Simulation summary

| crystal | case | functional | remark | result |
|---|---|---|---|---|
| decomposition of adsorbed Ru(PF3)5 to adsorbed Ru(PF3)4 and adsorbed PF3 on Ru(0001) with 2.5 preadsorbed I atoms per nm² | 1.59 nm² cell | rev-vdW-DF2 | this method missed its lab check on clean surfaces' barriers; the layer has a lower arrangement that the search missed; the search may have missed a lower arrangement of the layer; the saddle is mainly another motion than the bond's breaking; a reactant or product has no intact minimum; further bonds break past the saddle | forward barrier Ea,fwd, referenced to the adsorbed reactant 0.58 eV; apparent activation barrier, referenced to the gas-phase reactant -0.10 eV |
| ring cleavage of surface-bound cyclo[CCCHCHCH] to give the open-chain species CCHCHCHC* on Mo(110) | - | rev-vdW-DF2 | this method missed its lab check | forward barrier Ea,fwd, referenced to the adsorbed reactant 0.83 eV |